First-principles data

rock salt AlN with In on 8.33% of the cation sites and Gd on 8.33% of the cation sites, stress-free, one quasi-random Al40In4Gd4N48 cell by HSE06 on r²SCAN+rVV10 geometries (remark: not checked against measurements; 4f levels left out) => VBM relative to wurtzite, aligned at the anions 0.61 eV, CBO with respect to the wurtzite phase (anion-aligned, positive if higher than in wurtzite) 0.29 eV
zincblende Al0.67Sc0.33N with 8.33% of the anion sites occupied by As, stress-free, one quasi-random Al32Sc16N44As4 cell by HSE06 on r²SCAN+rVV10 geometries (remark: not checked against measurements) => VBM relative to wurtzite, aligned at the anions 0.25 eV, CBO with respect to the wurtzite phase (anion-aligned, positive if higher than in wurtzite) -0.29 eV
zinc and hafnium co-doped Al0.75Sc0.25N, rocksalt phase, at 8.33% and 8.33% of the cation sites, respectively, stress-free, one quasi-random Al28Sc12Hf4Zn4N48 cell by HSE06 on r²SCAN+rVV10 geometries (remark: not checked against measurements) => VBM relative to wurtzite, aligned at the anions 1.00 eV, CBO with respect to the wurtzite phase (anion-aligned, positive if higher than in wurtzite) -0.55 eV
lithium and zirconium co-doped GaN, rocksalt phase, at 8.33% and 16.7% of the cation sites, respectively, stress-free, one quasi-random Ga36Zr8Li4N48 cell by HSE06 on r²SCAN+rVV10 geometries (remark: not checked against measurements) => VBM relative to wurtzite, aligned at the anions -0.53 eV, CBO with respect to the wurtzite phase (anion-aligned, positive if higher than in wurtzite) -0.16 eV
rock salt AlN with Si on 2.08% of the cation sites and C on 2.08% of the anion sites, stress-free, one quasi-random Al47SiCN47 cell by HSE06 on r²SCAN+rVV10 geometries (remark: not checked against measurements) => VBM relative to wurtzite, aligned at the anions 0.55 eV, CBO with respect to the wurtzite phase (anion-aligned, positive if higher than in wurtzite) 0.69 eV
zincblende Al0.75Sc0.25N with 4.17% of the anion sites occupied by P, stress-free, one quasi-random Al36Sc12P2N46 cell by HSE06 on r²SCAN+rVV10 geometries (remark: not checked against measurements) => VBM relative to wurtzite, aligned at the anions 0.16 eV, CBO with respect to the wurtzite phase (anion-aligned, positive if higher than in wurtzite) -0.47 eV
zinc blende AlN with Be on 8.33% of the cation sites and Ge on 8.33% of the cation sites, stress-free, one quasi-random Al40Be4Ge4N48 cell by HSE06 on r²SCAN+rVV10 geometries (remark: not checked against measurements) => VBM relative to wurtzite, aligned at the anions 0.01 eV, CBO with respect to the wurtzite phase (anion-aligned, positive if higher than in wurtzite) -0.73 eV
zinc blende ZnO with Ge on 4.17% of the cation sites and compensating vacancies on 4.17% of the cation sites, stress-free, one quasi-random Zn44Ge2O48 cell by HSE06 on r²SCAN+rVV10 geometries (remark: not checked against measurements) => VBM relative to wurtzite, aligned at the anions 0.10 eV, CBO with respect to the wurtzite phase (anion-aligned, positive if higher than in wurtzite) -0.13 eV